First-principles data

r²SCAN run on Y2Ga2AlBAs6 (C2, #5) finished: formation energy = -0.45 eV per atom
PBEsol on HSE06 bands+SOC run on ScGaAlN3 (I4mm), +0.8% uniaxial strain along [001] finished: electron mobility at 300 K (mean over directions) = 232.0 cm²/(V s), electron mobility at 300 K (along the stress) = 1.241 cm²/(V s), electron mobility at 300 K (across the stress, on average) = 347.4 cm²/(V s), hole mobility at 300 K (mean over directions) = 176.7 cm²/(V s), hole mobility at 300 K (along the stress) = 78.37 cm²/(V s), hole mobility at 300 K (across the stress, on average) = 225.9 cm²/(V s)
PET-OMAD-S (machine-learned potential) run on Ca6ZrSe8 (Fm-3m, #225) finished: bulk modulus = 44 GPa
r²SCAN run on K2LaBiTe4 (P2/m, #10) finished: formation energy = -1.24 eV per atom
PET-MAD-S 1.6 (machine-learned potential) run on ordered ZnTe0.25Se0.75 (P-43m, #215) finished: transverse speed of sound in a polycrystal = 2.300 km/s, elastic Debye temperature = 264.0 K
PET-OMat-S (machine-learned potential) run on Ta2AuAl (P4/mmm, #123) (remark: without LO-TO splitting) finished: highest zone-center phonon frequency = 329 cm⁻¹
mTASK run on BaSr2ZrSn2O9 (P3m1, #156) (remark: doubtful) finished: hole mass (harmonic mean over directions) = 1.214 m_e
r²SCAN run on MnFe2Sn (Fm-3m) (remark: not the ground state) finished: density of states within about 0.2 eV of the Fermi level = 1.159 states/eV per atom, mean Fermi velocity = 2.418 10⁵ m/s, spin polarisation near the Fermi level = -64.29 %, largest spin moment on one atom = 3.153 μB
HISS run on In4SbAs3 (Pm-3m) finished: calculated band gap = 0.00 eV
GGA-PBEsol run on chalcopyrite CuBSe2 (I-42d, #122) finished: calculated band gap = 1.36 eV
r2SCAN+D3(BJ) run on ScPS4 (P-1) finished: lattice constant a = 6.190 Å, lattice constant b = 6.441 Å, lattice constant c = 6.653 Å, density = 2.592 g/cm³, mean distance to the nearest neighbour = 2.119 Å, mean distance from P to its 4 nearest neighbours = 2.041 Å
MS-B86bl run on ordered Ge0.25Si0.75 (R-3, #148), -0.5% biaxial strain in the (0001) plane finished: density of states within about 0.2 eV of the Fermi level = 0.071 states/eV per atom, energy relative to the unstrained cell = 0.592 meV/atom, mean in-plane stress, positive in tension = -0.976 GPa